InNaK2Sb2 [#64], Ga(In) center, on 1 of 4 sublattice sites; DFT-r2SCAN; lattice parameter along the a axis 14.02 Å; lattice parameter b 16.39 Å; c-axis length 7.005 Å; average nearest-neighbor distance at the 4-coordinate dopant site 2.817 Å; ΔV_atom/V_atom -1.459 %